DFT results

monoclinic In2Ge2O7; r²SCAN+rVV10; net magnetic moment 0.00 μB/atom
SmMnSi [P4/nmm]; DFT-r2SCAN (remark: 4f moments left out); net magnetic moment 0.00 μB/atom
hexagonal V2SiC [P63/mmc]; DFT-r2SCAN; net magnetic moment 0.00 μB/atom
tetragonal BaMg4Si3 [P4/mmm]; DFT-r2SCAN; net magnetic moment 0.00 μB/atom
tetragonal Ta5As4 [I4/m]; DFT-r2SCAN; net magnetic moment 0.00 μB/atom
tetragonal Ho4As3S [I4/mmm]; DFT-r2SCAN (remark: 4f moments left out); net magnetic moment 0.00 μB/atom
orthorhombic Ho2Pt [Pnma]; DFT-r2SCAN (remark: 4f moments left out); net magnetic moment 0.00 μB/atom
cubic GeTe [Fm-3m]; DFT-r2SCAN; net magnetic moment 0.00 μB/atom